Compound, Symmetry, Case, Method, Remark, Result
V2Mn3CoSi2, R3m, "Ni substituting for Co, 1 in 4", r²SCAN+rVV10, -, D(E) averaged from about 0.4 eV below to about 0.4 eV above EF 0.469 states/eV per atom
orthorhombic Sn₂PdLa, Cmcm, "(100) facet, t_film = 11.2 Å", r²SCAN+SOC, -, workfunction 3.73 eV
tetragonal PbAl₇Ir₄Ta₄, I4/mmm, middle pair, MS-B86bl, doubtful: it includes the strain energy of another functional's geometry, defect–defect interaction energy (negative if attractive) -0.183 eV
hexagonal Zn₃Ta, P6₃/mmc, "(0001) facet, t_film = 15.5 Å", LDA, -, workfunction 4.56 eV
orthorhombic PtIrEu, Imma, -, PBEsol, -, mean interatomic distance between iridium and its 6 nearest neighbouring atoms 2.685 angstrom
rhombohedral ZrSrPI, R3m, "(112̄0) facet, t_film = 6.0 Å", rMS-RPBEl, -, D(E) averaged from about 0.2 eV below to about 0.2 eV above EF 0.602 states/eV per atom
monoclinic PbGeGa₂F₁₀, C2, -, HSE06, -, calculated electronic band gap 5.26 eV
cubic spinel Rh₂CuO₄, -, "phosphorus substituting for oxygen, 1 out of 16", PBEsol, doubtful, ΔE_sub 1.41 eV
tetragonal HgCuAgGeS₄, I4̄, "phosphorus substituting for sulfur, 1 out of 16", MACE-MPA-0 (machine-learned potential), -, ΔE_sub 0.69 eV
rhombohedral FeLa₂LiO₆, R3̄, "phosphorus substituting for iron, 1 out of 4", HSE12, not the ground state, calculated maximum bandgap in the neighbourhood of the Fermi energy 3.044 eV; calculated energy gap between occupied and unoccupied states 3.044 eV; total spin magnetic moment of the cell 9 μB; highest spin moment of any atom 2.802 μB
orthorhombic Ga₄PdPt₃Ba₂, C222, -, N12, -, D(E) averaged from about 0.4 eV below to about 0.4 eV above EF 0.533 states/eV per atom
rhombohedral Y₂Se₃, R3̄c, "(0001) facet, t_film = 9.6 Å", HSE06, -, ionization potential (IP) 7.33 eV
K2NiF4-type Ca₂SiO₄, I4/mmm, "bismuth substituting for calcium, 1 out of 18", HSE06, -, calculated maximum bandgap in the neighbourhood of the Fermi energy 4.102 eV; calculated energy gap between occupied and unoccupied states 0.579 eV; total spin magnetic moment of the cell 1 μB; highest spin moment of any atom 0.396 μB
TiGeO₄, -, "(100)-oriented slab, thickness: approx. 9 Å, indexing: ordered cell", HSE06, -, ionization potential (IP) 8.04 eV
orthorhombic Ge₅SiC, Imm2, "indium substituting for germanium (site 7 of 10), 5% In substitution", HSE06, -, D(E) averaged from about 0.4 eV below to about 0.4 eV above EF 0.087 states/eV per atom
YZrGe, P4/nmm, "(100) surface, 12.4 Å film", vdW-DF-cx, -, workfunction 2.81 eV
ZrTaO4, P-1, -, HSE06, -, D(E) averaged from about 0.4 eV below to about 0.4 eV above EF 0.393 states/eV per atom
tetragonal Ga₂SiSe, I4̄2d, "(110) facet, t_film = 4.0 Å", PBEsol, -, conduction band minimum below the vacuum level 3.98 eV
tetragonal GaIr₄Y₂Ge₃, P4̄m2, "neutral gallium antisite on the iridium site (site 2 of 3), 30-atom simulation cell", r2SCAN, -, D(E) averaged from about 0.4 eV below to about 0.4 eV above EF 0.499 states/eV per atom
monoclinic VTaHfSi₆, P2, "gallium substituting for silicon (next to 1 Hf, 5 Si, 1 Ta and 3 V), 1 out of 24", WC, -, D(E) averaged from about 0.4 eV below to about 0.4 eV above EF 0.298 states/eV per atom
WP2, Cmc21, "Sr substituting for W, 1 in 12", PBEsol, -, D(E) averaged from about 0.4 eV below to about 0.4 eV above EF 0.259 states/eV per atom
L12 Ir₃Ti, -, "lanthanum substituting for titanium, 1 out of 8", HSE06, -, D(E) averaged from about 0.4 eV below to about 0.4 eV above EF 0.523 states/eV per atom
PtNi2Al3, Pmmm, "Ga substituting for Al (next to 6 Al, 6 Ni and 2 Pt), 1 in 12", r2SCAN, -, D(E) averaged from about 0.4 eV below to about 0.4 eV above EF 0.401 states/eV per atom
monoclinic CsAsF₄, C2, -, HSE06, -, average electron effective mass 1.28 m_e
Li2Ba2ZrS5, C2/m, "Zn substituting for Li, 1 in 6", SevenNet-l3i5 (machine-learned potential), -, ΔE_sub 1.11 eV
Ni3In2, P63/mmc, "(10-10) surface, 9.0 Å film", PBEsol, -, D(E) averaged from about 0.2 eV below to about 0.2 eV above EF 0.638 states/eV per atom
hexagonal CuNi₃Y₂, P6₃/mmc, "(101̄0) facet, t_film = 4.4 Å", PBEsol, -, E_surf 1.43 J/m²
tetragonal Ti₂FeSi₂, P4/mbm, "(100) facet, t_film = 9.0 Å", PBEsol, -, D(E) averaged from about 0.2 eV below to about 0.2 eV above EF 0.673 states/eV per atom; electron spin polarization in an energy window around EF -9.31 %; highest spin moment of any atom 1.106 μB
Cu2ZnSnS4, I-42m, -, HSE03, -, calculated maximum bandgap in the neighbourhood of the Fermi energy 0.997 eV; calculated energy gap between occupied and unoccupied states 0.997 eV
Zr3Sb4, I4/mmm, "Hf substituting for Zr (14-fold site), 1 in 15", mBEEF, doubtful: it includes the strain energy of another functional's geometry, ΔE_sub 0.61 eV
monoclinic Au₄Y, C2/m, "silver substituting for gold, 1 out of 24", PBEsol, -, ΔE_sub 0.28 eV
rhombohedral V₂CAs₂, R3̄m, -, r²SCAN+D3(BJ), -, formation energy from the elements -0.44 eV per atom